Computed values

* BaSr5Ti4O14 (space group Cmmm): rigid-ion Morse (force field) volume 13.3 Å³ per atom
* Ag2HgSnS3Te (space group Cm): HSE06 volume 26.9 Å³ per atom
* Pd₁₀SeS (space group P-1): PET-OMat-S (machine-learned potential) volume 15.4 Å³ per atom
* RaO (radium oxide) (space group Fm-3m): HSE06 volume 23.3 Å³ per atom
* Zr2TiCo2Si3 (space group Cmc21): GGA-PBEsol volume 14.5 Å³ per atom
* Li2PtBr6 (space group P-31m): MACE-MPA-0+D3(BJ) (machine-learned potential) volume 25.3 Å³ per atom
* Ba₃SbClBr₂ (space group P4/mmm): HSE06 volume 43.8 Å³ per atom
* IrAsTe (space group P2₁3): PET-OMAD-S (machine-learned potential) volume 19.7 Å³ per atom